crystal  symmetry  case  theory  remark  result
monoclinic Ga2O3  -  Sn–H defect pair (Sn_Ga–H_i)  PBE0  -  (2+/0) level relative to the valence band maximum 4.35 eV
Sr4Bi2O9  #14  Sr vacancy (V_Sr), site 4e at 0.16 0.0 0.67  r2SCAN with HSE06 band edges  -  (4+/3+) level relative to the valence band maximum 0.39 eV; (4+/3+) level's depth below the conduction band minimum 1.97 eV; (3+/2+) level relative to the valence band maximum 1.03 eV; (3+/2+) level's depth below the conduction band minimum 1.33 eV; (2+/+) level relative to the valence band maximum 1.21 eV; (2+/+) level's depth below the conduction band minimum 1.15 eV
Cu2SiSe3  #9  Cu vacancy (V_Cu), site 4a at 0 0.09 0  HSE06 hybrid DFT  -  acceptor ionization energy (0/−) 0.05 eV; (0/−) level's depth below the conduction band minimum 1.35 eV
Cu2GeS3  #44  native Cu interstitial (Cu_i)  HSE06 hybrid DFT  -  (+/0) level relative to the valence band maximum 0.62 eV; donor ionization energy (+/0) 0.02 eV
Y3ScO6  #206  Y-on-Sc antisite (Y_Sc)  DD-RSH-CAM  -  acceptor ionization energy (0/−) 6.29 eV; (0/−) level's depth below the conduction band minimum 0.44 eV; (−/2−) level relative to the valence band maximum 6.46 eV; (−/2−) level's depth below the conduction band minimum 0.26 eV
AgAuTeSe3  #11  I-on-Se substitution (I_Se), site 4f at 0.06 0.01 0.29  r2SCAN+rVV10 with HSE06 band edges  further charges may be stable  (+/0) level relative to the valence band maximum 0.20 eV; donor ionization energy (+/0) 0.02 eV
Li3Zn2SbO6  #12  N-on-O substitution (N_O), site 8j at 0.23 0.34 0.74  DD-RSH-CAM  -  (+/0) level relative to the valence band maximum 2.07 eV; donor ionization energy (+/0) 4.28 eV; acceptor ionization energy (0/−) 3.18 eV; (0/−) level's depth below the conduction band minimum 3.18 eV
BaCaMgSbP  #36  Li-on-Ca substitution (Li_Ca)  r2SCAN+rVV10 with HSE06 band edges  further charges may be stable  acceptor ionization energy (0/−) 0.09 eV; (0/−) level's depth below the conduction band minimum 1.21 eV